{"compound": "Hf3PtSb2Zr3", "space_group": "P-62m, no. 189", "method": "PET-MAD-S 1.6 (machine-learned potential)", "lowest optical phonon at the zone centre (negative if imaginary) [cm⁻¹]": 77.58}
{"compound": "C5H9NO3S", "space_group": "P1, no. 1", "system": "at 4.5 GPa", "method": "PET-OMat-S+D3(BJ) (machine-learned potential)", "lowest optical phonon at the zone centre (negative if imaginary) [cm⁻¹]": 106.7}
{"compound": "Ta3Co3Al2", "space_group": "R32", "method": "MACE-MPA-0 (machine-learned potential)", "lowest optical phonon at the zone centre (negative if imaginary) [cm⁻¹]": 50.62}
{"compound": "CoMnPd2", "space_group": "I4/mmm, no. 139", "method": "SevenNet-l3i5 (machine-learned potential)", "lowest optical phonon at the zone centre (negative if imaginary) [cm⁻¹]": 88.25}
{"compound": "CaFeSb2O6", "space_group": "R3", "method": "PET-OMat-S (machine-learned potential)", "lowest optical phonon at the zone centre (negative if imaginary) [cm⁻¹]": 130.5}
{"compound": "CuPt6Zr", "space_group": "P4/mmm, no. 123", "method": "PET-MAD-S 1.6 (machine-learned potential)", "lowest optical phonon at the zone centre (negative if imaginary) [cm⁻¹]": 73.22}
{"compound": "Zr6CuGa2", "space_group": "P-62m", "method": "MACE-MPA-0 (machine-learned potential)", "lowest optical phonon at the zone centre (negative if imaginary) [cm⁻¹]": 84.02}
{"compound": "Rb2NaTa3S9", "space_group": "P-3m1", "method": "SevenNet-0 (machine-learned potential)", "lowest optical phonon at the zone centre (negative if imaginary) [cm⁻¹]": -138.1}
{"compound": "AgGa4Ni", "space_group": "P4/mmm, no. 123", "method": "SevenNet-l3i5 (machine-learned potential)", "remark": "doubtful: it relaxed to a cell whose proportions differ from the given one's by over 8%", "lowest optical phonon at the zone centre (negative if imaginary) [cm⁻¹]": 66.75}
{"compound": "CsO2I", "space_group": "C2/c", "method": "PBEsol", "lowest optical phonon at the zone centre (negative if imaginary) [cm⁻¹]": 41.60, "mean electronic relative permittivity": 4.123, "onset of strong absorption (10 per μm) [eV]": 3.603, "reflectance at 589 nm [%]": 15.92, "refractive index at 589 nm": 2.327, "extinction coefficient at 589 nm": 0.023}
{"compound": "Al2As3Na2", "space_group": "P21/c, no. 14", "system": "biaxial ε_∥ = -1.2%, (010) plane", "method": "PBEsol", "lowest optical phonon at the zone centre (negative if imaginary) [cm⁻¹]": 33.12}
{"compound": "AsGa3N4", "space_group": "Pmm2", "method": "PET-OMat-S (machine-learned potential)", "lowest optical phonon at the zone centre (negative if imaginary) [cm⁻¹]": -168.6}